Calculated properties

| formula | functional | remark | migration barrier of the Pd_Cu–V_Cu complex in the [1-10] direction [eV] | migration barrier of the Pd_Cu–V_Cu complex in the [33-2] direction [eV] |
|---|---|---|---|---|
| grain-boundary diffusion of Pd along the Σ11 (113)[1-10] symmetric tilt boundary of fcc Cu | DFT (r2SCAN) | this method missed its lab check | 0.46 | 0.93 |